DFT results

Ga5InN6 (R3) by MACE-MPA-0+D3(BJ) (machine-learned potential) => volume per atom 12.0 Å³/atom